Simulation summary

compound; symmetry; system; functional; remark; result
Ca8Mg5Zn; Cmmm; -; DFT-PBEsol; -; "D(E) averaged from about 0.4 eV below to about 0.4 eV above EF 0.804 states/eV per atom; Ca4Mg3–Ca4Zn3 mixing energy (I4/mmm endmembers as reference) 3.666 meV per atom"
Ta3Nb2Te4; Cm; -; HSE12s; -; D(E) averaged from about 0.4 eV below to about 0.4 eV above EF 0.449 states/eV per atom
Al6GaAg2; C2/m, No. 12; O_i^{×}, 27-atom host supercell; DFT-PBEsol; doubtful; D(E) averaged from about 0.4 eV below to about 0.4 eV above EF 0.376 states/eV per atom
AuMg7; Fm-3m, No. 225; -; OFR2; doubtful; D(E) averaged from about 0.4 eV below to about 0.4 eV above EF 0.481 states/eV per atom
MgSrBa2; P4/mmm, No. 123; Pb_Mg, 1 out of 8; DFT-PBEsol; -; D(E) averaged from about 0.4 eV below to about 0.4 eV above EF 1.267 states/eV per atom
Ni13Cr2; P-1, No. 2; v_Ni^{×} (site 5 of 7), 30-atom host supercell; DFT (r2SCAN); -; "D(E) averaged from about 0.4 eV below to about 0.4 eV above EF 1.220 states/eV per atom; spin polarisation in the vicinity of the Fermi level -19.62 %; cell spin magnetic moment 23.97 μ_B; maximum spin magnetic moment on a single atom 2.480 μ_B"
In4Ag15Au; P4/mmm, No. 123; Si_In (site 2 of 2), 1 out of 8; DFT (LDA); -; D(E) averaged from about 0.4 eV below to about 0.4 eV above EF 0.302 states/eV per atom
SbN2Te2; P-1, No. 2; -; rVV10; doubtful: a reported test of magnetic order or of stability may not show what is said of it; D(E) averaged from about 0.4 eV below to about 0.4 eV above EF 0.485 states/eV per atom